1. (0001) surface of β-Si$_{3}$N$_{4}$ covered with NH$_{2}$ (6.0 nm⁻²) and NH (6.0 nm⁻²), reaction B-N-H* + Ti(NMe2)4 → B-N-Ti(NMe2)3* + HNMe2 (next cycle's ligand exchange; following N-H* + BCl3 → N-BCl2* + HCl and then N-BCl2* + NH3 → N-BCl(NH2)* + HCl and then N-BCl(NH2)* + NH3 → N-B(NH2)2* + HCl; the grafted B is bonded to one NH of the surface), 1.50 nm² supercell: r2SCAN+rVV10 post-reaction bond distance R(Ti-N) of the newly formed bond 1.94 angstrom